Simulation summary

We ran HSE06 at r2SCAN's lattice on the H_i-N_Te associate in zinc telluride (charge 0, C3v symmetry, local vibrational mode: the 2nd highest of 5, a bend or wag of H across its bond to N, 2-fold degenerate) and found that its vibrational wavenumber in the harmonic approximation using a cell with 64 sites and a single k point is 878 1/cm.